Task: estimate the r²SCAN result for Ti₂Be₃Ge [P6₃/mmc].
Answer: formation energy -0.37 eV/atom

Task: estimate the r²SCAN result for the (101) Be₂GeO₄ surface [I-42d].
Answer: surface energy 1.27 J/m2

Q: What does HSEsol give for MgCd₃Si₄P₈ [P1] (remark: without LO-TO splitting)?
A: The highest zone-center phonon is 511 cm-1.

Task: estimate the r2SCANh result for HgAs₂O₆ [P-31m].
Answer: calculated least direct gap 3.29 eV, calculated band gap with spin-orbit coupling 2.39 eV, density 7.25 g/cm³ and energy above competing phases -54 meV/atom

Task: estimate the r²SCAN result for ZrBeGe [P6₃/mmc].
Answer: volume 15.1 Å³/atom

Task: estimate the r²SCAN result for SrAg2SiSe4 [Ama2].
Answer: calculated band gap 1.19 eV

Task: estimate the r²SCAN result for CoPtSi [Pnma].
Answer: volume 12.5 Å³/atom

Task: estimate the r²SCAN result for LaRhSi [P2₁3].
Answer: energy above competing phases -34 meV/atom and states at Fermi level 0.31 per eV per atom

Q: What does r2SCAN+rVV10 give for the (0001) Li₂CdSi surface [P6₃/mmc]?
A: The work function is 2.51 eV.

Task: estimate the r2SCAN+U result for Mg2MnF6 [P42/mnm].
Answer: bulk modulus 102 GPa

Q: What does HSE06 give for PbSnGe₂Te₄ [Cm]?
A: The magnetic moment is 0.00 μB/atom.

Task: estimate the HSE06 result for PtGaSnIrS₂ [P2₁].
Answer: calculated least direct gap 1.31 eV, density 9.85 g/cm³ and energy above competing phases 126 meV/atom